compound  symmetry  system  functional  directionally averaged electron mobility at room temperature [cm²/(V s)]  average in-plane electron mobility at room temperature (strain plane) [cm²/(V s)]  electron drift mobility at room temperature, perpendicular to the strain plane [cm²/(V s)]  p-type carrier mobility at room temperature (orientational average) [cm²/(V s)]  μh (strain-plane average, 300 K) [cm²/(V s)]  μp normal to the strained plane at room temperature [cm²/(V s)]
Sc2InAlN4  Pm  +1% biaxial strain in the (010) plane  PBEsol on HSE06 bands+SOC  426.0  373.8  530.4  10.67  14.84  2.346